Calculated properties

compound, space group, case, functional, remark, result
MgTi5, P-6m2, P = 15 GPa, EAM (force field), -, volume 16.4 Å³ per atom
Co3IrNb4, I4/mmm, uniaxially strained by -1.5% along [110], r²SCAN+SOC, -, "density of states within about 0.2 eV of the Fermi level 0.946 states/eV per atom; energy relative to the unstrained cell 0.774 meV/atom; uniaxial stress, positive in tension -1.098 GPa"
MgSe4Tl2, R-3m, -, rVV10, -, energy of formation -0.44 eV per atom
Mo3PtRh2, P4/mmm, -, r²SCAN+SOC, -, energy of formation -0.22 eV per atom
bromosilane, Cmc2_1, P = 3 GPa, MACE-MPA-0+D3(BJ) (machine-learned potential), -, lowest optical phonon at the zone centre (negative if imaginary) 78.65 cm⁻¹
GaBP2, R3m, +1.5% uniaxial strain along [1-100], r²SCAN+D3(BJ), -, calculated smallest direct gap 1.404 eV
AsF5Fr2O, I4mm, -, r²SCAN, -, static permittivity 5.3
NbPtRu2, P4/mmm, "[100], [001] shear strain component = +1.12%", r²SCAN, -, mean distance to the nearest neighbour 2.730 Å; shortest distance from Ru to its first shell of neighbours 2.730 Å; longest distance from Ru to its first shell of neighbours 2.771 Å
B3InN4, P-43m, "biaxial ε∥ = +2%, (111) plane", SevenNet-0 (machine-learned potential), -, "energy relative to the unstrained cell 9.258 meV/atom; mean in-plane stress, positive in tension 8.929 GPa"
germanium diselenide, R-3m, in the HfSe2 lattice, rev-vdW-DF2, without LO-TO splitting, top optical phonon 248 cm⁻¹
ZrPtCoAl, F-43m, -, r²SCAN, not the ground state, net moment 0.49 μB per atom
H6OsTh, R-3m, -, LDA, -, calculated smallest direct gap 2.360 eV